bixbyite In2O3 in Ia-3, Mg on In's site next to Mo on In's site, charge +1, spin 1/2, on the In site with 6 O at a mean 2.18 Å and the In site with 6 O at a mean 2.19 Å, about C1 symmetry, nucleus: Mo with 6 O at 1.81 to 2.20 Å, part of the defect and with the most spin by r2SCAN on HSE06 geometries (remark: transition-metal guests' couplings missed their lab check; the orbital term is left out, and may be large) => ⁹⁵Mo Fermi-contact hyperfine constant 81.0 MHz, molybdenum-95 axial hyperfine coupling b (A∥ = a + 2b) 31.8 MHz
cassiterite (tin(IV) oxide), Mo_Sn defect, charge 0, spin 1, about C2h symmetry, nucleus: Mo with 6 O at 2.01 to 2.06 Å, part of the defect and with the most spin by HSE06 (remark: transition-metal guests' couplings missed their lab check; the orbital term is left out, and may be large) => ⁹⁵Mo Fermi-contact hyperfine constant 78.3 MHz, molybdenum-95 axial hyperfine coupling b (A∥ = a + 2b) -14.4 MHz